{"formula": "H/Si(110) (initially one H atop each surface Si) with 2.4 × 10¹⁴ cm⁻² of added HF", "case": "recoil ejection of H from the surface, 1.25 nm² slab at 0 K, H launched along the outward normal from 0.70 Å below the top atom, 1 bond to substrate Si", "xc": "r²SCAN", "length of its H-Si bond to the surface (before the kick) [Å]": 1.49, "Bader charge of the kicked H (before the kick) [e]": -0.61}